Computed values

Compound & Functional & log10 of the p-type carrier density in 1/cm³ & log10 of the compensating charge concentration in cm⁻³ & Chemical potential excess over saturation [eV] \\
\hline
ZnTe containing 10^16.89 P atoms/cm³, grown at 1000 °C and anion richness 0.31 (0 = anion-poor, 1 = anion-rich) & VASP (PBEsol) & 18.61 & 14.15 & -1.25 \\